RbKNaCuF6 in F-43m was studied in LDA, where its net magnetic moment μ equals 0.20 μB per atom.

Within PBEsol, Cu<sub>2</sub>PtAl<sub>3</sub> in #123 is found to have a B<sub>0</sub> of 148 GPa.